First-principles data

Formula & Case & Theory & Remark & ΔE_B(In 1s, initial state) with respect to the pristine-film In average [eV] & In 1s binding energy shift without final-state effects, relative to the same atom in the absence of the defect [eV] \\
\hline
amorphous InGaZnO4 (cooled at 3 K/ps) & In atom (bonded to 4 O and 1 H; to 5 O without the defect; 1.96 Å from the defect) at an O vacancy holding two H (charge +2; as one H on metal and a hydroxyl; the missing O was bonded to 1 In, 1 Ga and 1 Zn; nearest metals In at 2.0 Å, Ga at 2.0 Å, Zn at 2.5 Å, Zn at 2.9 Å and Ga at 2.9 Å) & DFT-r2SCAN & not checked against measurements; a learned potential made the glass; without the cell's charged background, about 0.2 eV higher per unit of positive charge; with the core hole its sign may differ & 1.10 & 0.66 \\